Computed values

| Crystal | Method | Remark | Thermochemical threshold energy at 0 K [eV] |
|---|---|---|---|
| the gas-phase dissociative ionization e⁻ + TaCl2(OMe) → TaCl(OMe) + Cl⁺ + 2 e⁻ | r2SCAN-D4//ωB97X-D3(BJ) | not checked against measurements; a ground state's spin is unsure | 17.84 |
| gas-phase dissociative ionization e⁻ + Sn(iPr) → Sn + iPr⁺ + 2 e⁻ | r2SCAN-D4//ωB97X-D3(BJ) | not checked against measurements; an atom's spin-orbit lowering may be too small | 9.10 |